| compound | system | functional | I-Cl distance [Å] |
|---|---|---|---|
| gaseous ICl | name: iodine monochloride | ωB97X-D3(BJ) | 2.303 |